Formula & Space group & Case & Theory & E_form [eV] \\
\hline
molybdenum cobalt silicide (MoCoSi) & F-43m & neutral Vac_Si center, 24-atom cell, from the pure elements & MACE-MPA-0 (machine-learned potential) & 3.19 \\
wurtzite BN & - & neutral H_i center, under +2.4% of biaxial strain in the (0001) plane, 48-atom cell, B-rich & SevenNet-l3i5+D3(BJ) (machine-learned potential) & 1.47 \\
hafnium nickel lead silicide (Hf4Ni4PbSi3) & P-43m & neutral Pb_Ni center, 24-atom cell, from the pure elements & SevenNet-0 (machine-learned potential) & 4.03 \\
ZrSiTe & P4/nmm & neutral B interstitial, 24-atom cell, from the pure elements & GGA-PBEsol & 2.17 \\